First-principles data

With PBEsol on r²SCAN+rVV10 geometries, we obtain for an isolated slab with 6 metal-atom layers built from bulk antipolar Pbca Hf$_{0.5}$Zr$_{0.5}$O$_2$ in the (100) orientation (indexing cell 10.0 × 5.2 × 5.1 Å, alternate-plane Hf/Zr order, adsorbate per face: 1 O as peroxide per 27 Å²) (remark: not checked against measurements; the bare film is only metastable) an E$_{ads}$ per O bound as peroxide (vs. bare film + O$_2$, negative if favorable) of 0.099 eV.